Calculated properties

Within transition-state theory on r²SCAN+rVV10, the reaction Ru(EtCp)2 → RuC14H17* + H* (Ru(EtCp)2 = bis(ethylcyclopentadienyl)ruthenium) at a full inhibitor layer of aniline (bound by aniline → C6H6N* + H*; 1.4 per nm²), less one molecule per cell, on amorphous SiO₂ dried to 1.4 free OH per nm², with strained Si atoms exposed (in-plane cell area 1.45 nm², pressure of the gas 10 Pa) (remark: not checked against measurements; an unconfirmed saddle; crowded by its periodic images; one patch of a glass that a learned potential made; the slab has a lower form; with estimated vibrations) is found to have a Arrhenius activation energy of the reaction from the adsorbed state (250 °C) of 0.71 eV, a log10 of the prefactor of the reaction from the adsorbed state in s⁻¹ (250 °C) of 11.1 and a log10 of the rate constant of the reaction from the adsorbed state in s⁻¹ (250 °C) of 4.2.
Within optB88-vdW//r²SCAN+rVV10, the reaction [C2H3O2]* + Hf(NO3)4 → NO3* + [C2H3O2]Hf(NO3)3* at a full inhibitor layer of acetic acid (bound by AcOH + OH* → C2H3O2* + H2O; 6.7 per nm²), less one molecule per cell, on a-HfO₂ (6.7 OH/nm²) (1.19 nm² of surface per supercell) (remark: not checked against measurements; one patch of a glass that a learned potential made) is found to have a reaction energy (from the separated reactants to the adsorbed products) of -0.68 eV.
The reaction Mo(CO)6 → Mo(CO)5* + CO* at a full inhibitor layer of benzotriazole (bound by benzotriazole → C6H4N3* + ½ H2; 5.0 per nm²), less one molecule per cell, on bare TiN(100) (1.78 nm² cell) was studied in optB88-vdW//r²SCAN+rVV10 (remark: not checked against measurements; a structure isn't fully relaxed), where its reaction energy (from the separated reactants to the adsorbed products) equals 1.46 eV.
Within r²SCAN+rVV10, the reaction Ir(MeCp)(chd) → Ir(chd)* + MeCp* (Ir(MeCp)(chd) = (1,3-cyclohexadiene)(methylcyclopentadienyl)iridium) on clean Cu(111) (0.88 nm² of surface per supercell) (remark: this method missed its lab check on barriers) is found to have an activation barrier (from the adsorbed state) of 0.89 eV and a transition-state energy (relative to the separated reactants) of -0.03 eV.
Within optB88-vdW//r²SCAN+rVV10, the reaction C9H13O3Si* + H2O → SiPh(OMe)3 + OH* at a full inhibitor layer of trimethoxy(phenyl)silane (bound by SiPh(OMe)3 → SiC9H13O3* + ½ H2; 1.3 per nm²) on clean W(110) (1.48 nm² of surface per supercell) (remark: r2SCAN+rVV10 missed its lab check on layers' densities and losses; a higher saddle may lie on the way; crowded by its periodic images; includes a rearrangement of the surface; some of the layer's molecules broke further as it was packed) is found to have an activation barrier (from the adsorbed state) of 0.91 eV.
HfCl4 adsorbed on a full inhibitor layer of aniline (bound by aniline → C6H6N* + ½ H2; 4.0 per nm²) on Ru(0001), with a quarter layer of O in hcp hollows (2×2) (1.76 nm² cell) was studied in rev-vdW-DF2//r²SCAN+rVV10 (remark: not checked against measurements), where its molecular adsorption energy (negative if bound) equals -0.32 eV.